Si0.75Ge0.25(001)-(2×1) with H background coverage around the reaction site, fully strained to Si (−1.0%), reaction Cl* + H* → HCl(g) (recombinative desorption) at the two atoms of one dimer (Si-Cl and Si-H), 2.36 nm² cell by RPBE//r2SCAN+rVV10 (remark: r2SCAN+rVV10 missed its lab check on barriers; one random arrangement of the alloy; the saddle may be that of another motion) => Ea 2.49 eV, Ea,rev (from adsorbed products) -0.01 eV, energetic span of the reaction path, desorption included (largest rise from any state to a later one) 2.50 eV
Sn_Te point defect in suspended monolayer 2H-MoTe2 by dielectric-dependent range-separated hybrid r2SCAN (remark: such values missed their lab check) => (+/0) donor level above the valence band 0.29 eV, donor ionization energy (+/0) 1.61 eV, vacuum-aligned ε(+1/0) -5.10 eV, acceptor ionization energy (0/-) 1.16 eV, (0/-) acceptor level below the conduction band 0.75 eV, vacuum-aligned ε(0/-1) -4.24 eV
gaseous AsH(SMe), name: hydrido(methanethiolato)arsenic by ωB97M-V//ωB97X-D3(BJ) (remark: not checked against measurements) => AIE 7.58 eV
beta-gallium sesquioxide (C2/m), W-on-Ga substitution, charge +3, on the Ga site with 6 O at 1.94 to 2.07 Å, atom: Ga with 6 O at 1.89 to 2.24 Å, 3.2 Å from the defect by r2SCAN => ground-state Bader charge of Ga 1.99 e, Δq_Bader(Ga) relative to the pristine bulk -0.01 e
titanium(IV) carbide (Fm-3m), Co diffusion via vacancies, on Ti's site, paired with a vacancy of Ti by r2SCAN (remark: this method missed its lab check; an upper bound; a lower path may be missing) => activation energy for diffusion with a frozen-in vacancy concentration 4.75 eV
aluminium nitride, C-on-N substitution, net spin 0 μB at charge +3 and 1 μB at charge +2 by DD-r2SCAN (remark: one charge is never the lowest (negative U); a lower electronic state was found; the spin is unsure) => total mass-weighted distortion ΔQ (+3/+2) 2.36 amu^½ Å, max. atomic displacement, +3/+2 0.36 Å
one hafnium atom incorporated in delta-phase Ni2Si at the silicon lattice site 3.1 Å below the (100) surface terminated by nickel, axes b < a < c by rev-vdW-DF2 (remark: this method missed its lab check on pure metals; the clean slab may be magnetic; metastable, as a structure with a displaced host atom lies lower) => E_f(Hf_Si) with respect to solid Hf and Si 0.88 eV
splitting of surface-bound CH3OH into surface-bound CH2OH and one hydrogen adatom on the (001) face of beta-Mo2N terminated by molybdenum and nitrogen by optB88-vdW//rev-vdW-DF2 (remark: the same calculation in rev-vdW-DF2 missed its lab check) => activation barrier relative to the adsorbed reactant 0.89 eV, transition-state energy referenced to the vapor-phase reactant -0.14 eV
SiO2(101) (α-cristobalite, single SiOH: 4.9 nm⁻²), C atom (in C6H18HfN3; bonded to 3 H and C; one of 2 alike) of the adsorbed product of the step O-Hf(NEtMe)3* + NH3 → O-Hf(NH2)(NEtMe)2* + HNEtMe (earlier: Hf(NEtMe)4 binds at O-H and loses NEtMe as HNEtMe), coverage 0.61 per nm² by PBEsol ΔSCF on r2SCAN+rVV10 geometries (remark: its lab check passed, but had no case like this; the product may have lower forms) => binding energy Eb of the carbon 1s level with respect to the vacuum level of the surface without adsorbates (calibrated to one measured line) 289.76 eV
surface reaction RuH(PF3)3_ads → RuH(PF3)2_ads + PF3_ads over Ru(0001) by rev-vdW-DF2 (remark: an earlier saddle may be higher) => d(Ru–P) at the transition state for the bond being cleaved 3.27 Å, magnitude of the TS imaginary frequency with the slab atoms held fixed 35 cm⁻¹, Bader charge on the adsorbate in the transition state (net) -0.47 e, zero-point energy contribution to the forward activation barrier 0.00 eV
the reaction SiH2CH2CHCH2* → SiHCH2CHCH2* + H* on Ni/Si-terminated NiSi(111) by harmonic transition-state theory on r2SCAN+rVV10//rev-vdW-DF2 (remark: the same calculation in rev-vdW-DF2 missed its lab check on barriers; the barrier may be too low, as DFT didn't follow the whole path) => base-10 logarithm of the forward reaction rate constant in s⁻¹ at 200 °C 9.7, base-10 logarithm of the forward reaction rate constant in s⁻¹ at 300 °C 10.3, base-10 logarithm of the forward reaction rate constant in s⁻¹ at 400 °C 10.7
amorphous InGaZnO4 (a-InGaZnO4), Ga atom (bonded to 4 O; 2.81 Å from the defect) at an O vacancy holding one H (charge -1; as H on metal; the missing O was bonded to 2 Ga and 1 Zn; nearest metals Ga at 1.6 Å, Zn at 1.6 Å, Ga at 1.9 Å, Zn at 3.6 Å and Ga at 3.8 Å) by HSE06 on r2SCAN geometries (remark: such values missed their lab check; a learned potential made the glass; metals trap two of the electrons, and in HSE06 such forms are almost never as stable as charge +1; includes a lasting rearrangement of the glass) => ⁷¹Ga NMR quadrupolar coupling parameter C_Q -9.8 MHz